DFT results

- Hf2ZrAlN (Cmc21): DFT-r2SCAN average distance from Zr to its 2 nearest neighbors 2.279 Å